Ba3Al2P4 in Pnma; r²SCAN+rVV10; bulk modulus 47 GPa
TmMn4Al8 in I4/mmm; DFT-r2SCAN; bulk modulus 98 GPa
MnCr2SbO8 in Cmmm; r²SCAN+U; bulk modulus 230 GPa
Sr2Pd6Bi in C2/m; DFT-r2SCAN; bulk modulus 90 GPa